| compound | system | theory | remark | thermochemical threshold at 0 K [eV] |
|---|---|---|---|---|
| the gas-phase dissociative electron attachment e⁻ + ZnMeF → ZnMe⁻ + F | - | PBE0-D3(BJ)//ωB97X-D3(BJ) | not checked against measurements | 4.61 |
| loss of F⁻ from CoF$_{2}$(NH$_{2}$) on gas-phase electron attachment to leave neutral CoF(NH$_{2}$) | - | CCSD(T)//ωB97X-D3(BJ) | not checked against measurements | 0.20 |
| gas-phase dissociative ionization e⁻ + nPrCOOH → nPr + HOCO⁺ + 2 e⁻ | parent molecule: butyric acid | CCSD(T)//ωB97X-D3(BJ) | - | 12.04 |
| the gas-phase dissociative electron attachment e⁻ + In(allyl)Me → In(allyl)⁻ + CH3 | - | r2SCAN-D4//ωB97X-D3(BJ) | not checked against measurements | 0.41 |
| the gas-phase dissociative electron attachment e⁻ + Sn(OH)2 → Sn(OH)⁻ + OH | - | ωB97M-V//ωB97X-D3(BJ) | not checked against measurements | 3.29 |
| gas-phase dissociative electron attachment e⁻ + MeCH=NH → HCNH + CH3⁻ | parent molecule: ethanimine | B2GP-PLYP-D3(BJ)//ωB97X-D3(BJ) | not checked against measurements | 3.77 |
| the gas-phase dissociative electron attachment e⁻ + CHCl2I → CCl2I + H⁻ | - | B2GP-PLYP-D3(BJ)//ωB97X-D3(BJ) | not checked against measurements | 3.31 |
| gas-phase ion-pair formation e⁻ + SnMe(NMe2)2 → SnMe(NMe2)⁺ + NMe2⁻ + e⁻ | - | B2GP-PLYP-D3(BJ)//ωB97X-D3(BJ) | not checked against measurements | 8.07 |
| the gas-phase dissociative electron attachment e⁻ + Mo(O)HCl → Mo(O)H⁻ + Cl | - | B2GP-PLYP-D3(BJ)//ωB97X-D3(BJ) | not checked against measurements; a ground state's spin is unsure | 3.66 |
| gas-phase dissociative ionization e⁻ + SnMe3(O2CH) → SnMe2(O2CH) + CH3⁺ + 2 e⁻ | - | r2SCAN-D4//ωB97X-D3(BJ) | not checked against measurements | 12.83 |
| the gas-phase ion-pair formation e⁻ + IrCp(SMe2) → IrCp⁻ + Me2S⁺ + e⁻ | - | r2SCAN-D4//ωB97X-D3(BJ) | not checked against measurements; a ground state's spin is unsure | 9.45 |
| gas-phase dissociative ionization e⁻ + CoCl2(NCMe) → CoCl2 + MeCN⁺ + 2 e⁻ | NCMe: acetonitrile | B2GP-PLYP-D3(BJ)//ωB97X-D3(BJ) | not checked against measurements | 12.98 |
| loss of F⁻ from WSF$_{2}$ on gas-phase electron attachment to leave neutral WSF | - | r2SCAN-D4//ωB97X-D3(BJ) | not checked against measurements | 2.83 |
| gas-phase DEA reaction GaClBr + e⁻ → GaBr⁻ + Cl | - | ωB97M-V//ωB97X-D3(BJ) | not checked against measurements | 1.75 |
| gas-phase electron-impact dissociative ionization C$_{3}$F$_{8}$ + e⁻ → CF$_{3}$⁺ + C$_{2}$F$_{5}$ + 2e⁻ | parent molecule: octafluoropropane | B2GP-PLYP-D3(BJ)//ωB97X-D3(BJ) | this method's mean absolute error is over its lab check's limit | 12.87 |
| gas-phase DEA reaction TiOF$_{2}$ + e⁻ → TiF$_{2}$⁻ + O | - | r2SCAN-D4//ωB97X-D3(BJ) | not checked against measurements | 6.12 |